Formula, Space group, System, Method, Three times the bulk modulus (3B) [GPa]
GaSb (gallium antimonide), "F-43m, cubic", "triaxial tension, σ_1 = σ_2 = σ_3", DFT-r2SCAN, 159